Crystal, Symmetry, System, Method, Remark, Result
wurtzite aluminium nitride, P63mc, "vacancy–scandium complex (VAl–ScAl), charge 0, spin 3/2, about Cs symmetry, nucleus: N with 3 Al at 1.88 to 1.91 Å, 3.5 Å from the atom with the most spin", r2SCAN on HSE06 geometries, in a test radical the isotropic part was over 25% off the all-electron value, a_iso(¹⁴N) 16.3 MHz; ¹⁴N dipolar HFCC A_dip (A∥ = A_iso + 2A_dip) 10.8 MHz
zincblende boron nitride, -, "vacancy–silicon complex (VN–SiB), charge +1, spin 1/2, about Cs symmetry, nucleus: N with 4 B at 1.52 to 1.56 Å, 1.52 Å from the atom with the most spin, mean of 2 alike", HSE06 hybrid DFT, -, a_iso(¹⁴N) 9.98 MHz; ¹⁴N dipolar HFCC A_dip (A∥ = A_iso + 2A_dip) 2.25 MHz; CQ(¹⁴N) 0.17 MHz; EFG asymmetry parameter η 0.38; atomic spin population (Voronoi partitioning) 0.038 electrons; s contribution to the site's PAW-sphere spin magnetisation 0.003 electrons